Computed values

formula & space group & theory & crystallographic density D$_x$ [g/cm^3] & ΔE vs. competing phases [meV per atom] \\
\hline
monoclinic Rh$_6$In$_3$AsS$_4$ & P2 & HSE06 hybrid DFT & 8.00 & 79 \\